Calculated properties

We ran PET-OMAD-S (machine-learned potential) on tetragonal ZrV$_{2}$CuN in P4/mmm and found that its elastic constant C44 is 43.59 GPa, its Poisson's ratio (Hill average) is 0.337, its longitudinal speed of sound in a polycrystal is 6.377 km/s, its transverse speed of sound in a polycrystal is 3.163 km/s and its elastic Debye temperature is 448.3 K.

We ran PET-OMat-S (machine-learned potential) on tetragonal CaSnTe$_{2}$ in P4/mmm and found that its elastic constant C44 is 11.71 GPa, its Poisson's ratio (Hill average) is 0.265, its longitudinal speed of sound in a polycrystal is 3.567 km/s, its transverse speed of sound in a polycrystal is 2.018 km/s and its elastic Debye temperature is 208.3 K.

We ran MACE-MPA-0 (machine-learned potential) on trigonal Ga$_{6}$N$_{2}$PAs$_{3}$ in P3m1 and found that its elastic constant C44 is 32.43 GPa, its Poisson's ratio (Hill average) is 0.326, its Vickers hardness (empirical estimate) is 4.702 GPa, its longitudinal speed of sound in a polycrystal is 4.858 km/s, its transverse speed of sound in a polycrystal is 2.470 km/s and its elastic Debye temperature is 308.6 K.

When cubic Ir$_{2}$CuAl in Fm$\bar{3}$m is calculated with hybrid DFT (HSE06), the elastic constant C44 is 150.5 GPa, the Poisson's ratio (Hill average) is 0.294, the longitudinal speed of sound in a polycrystal is 5.224 km/s, the transverse speed of sound in a polycrystal is 2.820 km/s and the elastic Debye temperature is 397.2 K.

We ran PET-OMAD-S (machine-learned potential) on hexagonal Mo$_{2}$AuC in P6$_{3}$/mmc and found that its elastic constant C44 is 93.22 GPa, its Poisson's ratio (Hill average) is 0.328, its longitudinal speed of sound in a polycrystal is 5.310 km/s, its transverse speed of sound in a polycrystal is 2.686 km/s and its elastic Debye temperature is 375.8 K.

When CsBC in P-6m2 is calculated with PET-OMAD-S (machine-learned potential), the elastic constant C44 is 64.32 GPa, the Poisson's ratio (Hill average) is 0.174, the longitudinal speed of sound in a polycrystal is 6.539 km/s, the transverse speed of sound in a polycrystal is 4.106 km/s and the elastic Debye temperature is 552.3 K.

We ran DFT (PBEsol) on tetragonal NaIn$_{3}$Sb$_{2}$Te$_{2}$ in P$\bar{4}$m2 and found that its elastic constant C44 is 3.43 GPa, its Poisson's ratio (Hill average) is 0.387, its longitudinal speed of sound in a polycrystal is 2.856 km/s, its transverse speed of sound in a polycrystal is 1.225 km/s and its elastic Debye temperature is 124.4 K.

When rhombohedral TlLaSTe in R3m is calculated with PET-MAD-S 1.6 (machine-learned potential), the elastic constant C44 is 11.79 GPa, the Poisson's ratio (Hill average) is 0.278, the longitudinal speed of sound in a polycrystal is 2.661 km/s, the transverse speed of sound in a polycrystal is 1.476 km/s and the elastic Debye temperature is 151.3 K.

When tetragonal HfZrMoRh in P4mm is calculated with SevenNet-0 (machine-learned potential), the elastic constant C44 is 24.40 GPa, the Poisson's ratio (Hill average) is 0.430, the longitudinal speed of sound in a polycrystal is 4.392 km/s, the transverse speed of sound in a polycrystal is 1.538 km/s and the elastic Debye temperature is 197.4 K.

When hexagonal ScGa$_{3}$O$_{6}$ in P$\bar{6}$m2 is calculated with SevenNet-l3i5 (machine-learned potential), the elastic constant C44 is 67.86 GPa, the Poisson's ratio (Hill average) is 0.383, the longitudinal speed of sound in a polycrystal is 6.689 km/s, the transverse speed of sound in a polycrystal is 2.910 km/s and the elastic Debye temperature is 436.1 K.

We ran PET-OMat-S (machine-learned potential) on Ti3AgN in P63/mmc and found that its elastic constant C44 is 36.05 GPa, its Poisson's ratio (Hill average) is 0.316, its longitudinal speed of sound in a polycrystal is 5.852 km/s, its transverse speed of sound in a polycrystal is 3.038 km/s and its elastic Debye temperature is 415.7 K.

We ran PET-OMat-S (machine-learned potential) on rhombohedral AgIrS$_{2}$ in R$\bar{3}$m and found that its elastic constant C44 is 6.38 GPa and its Poisson's ratio (Hill average) is 0.391.